Simulation summary

Calculations on a Ca–F defect pair (CaGa–FN) in GaN (charge +1, Cs symmetry, local vibrational mode: the only one, mainly a stretch of Ca-F, in a phonon gap) with DFT (r2SCAN) (remark: its lab check passed, but had no case like this) yield an isotope shift of the harmonic wavenumber (⁴⁴Ca in place of ⁴⁰Ca at a Ca 2.21 Å from the defect's F) of -5.6 cm-1.